First-principles data

- PaCo2Be2 [I4/mmm, no. 139]: DFT (PBE) ρ 9.63 g/cm3, ΔE vs. competing phases 14 meV per atom, atomisation energy per atom 5.18 eV per atom, N(E_F) 0.67 per eV per atom
- YCu6O8Cl [Fm-3m]: r2SCAN meta-GGA cell volume per atom 12.1 Å^3/atom
- BaP3 [C2/m]: r2SCAN meta-GGA modulus of rigidity 26 GPa, Young's modulus 66 GPa
- Ta3Co2B5 [C2/m, no. 12]: DFT (PBE) net magnetization 0.00 Bohr magnetons per atom
- Mg2MnH7 [P4_2nm, no. 102]: HSE06 hybrid DFT calculated band gap E_g 3.90 eV
- ordered GaSb0.25As0.75 [P-43m, no. 215]: DFT (PBE) calculated band gap E_g 0.00 eV; vs experiment: GaSb0.25As0.75 (alloy, F-43m): band gap = 1.08 eV (film, 300 K, photoemission)
- SrTeO2F4 [P2_1/m, no. 11]: r2SCAN meta-GGA net magnetization 0.00 Bohr magnetons per atom
- ScVO4 [P6_422, no. 181]: DFT (PBE) net magnetization 0.00 Bohr magnetons per atom
- Cs2LiAlF6 [Fm-3m, no. 225]: r2SCAN+rVV10 net magnetization 0.00 Bohr magnetons per atom
- MgMnCl4 [P2/m, no. 10]: r2SCAN+rVV10 cell volume per atom 22.3 Å^3/atom
- CdPoO3 [Cc, no. 9]: DFT (PBEsol) ρ 8.37 g/cm3
- Cr2Mo2N5 [I4/mmm]: r2SCAN meta-GGA ρ 6.72 g/cm3, atomisation energy per atom 5.27 eV per atom, N(E_F) 0.22 per eV per atom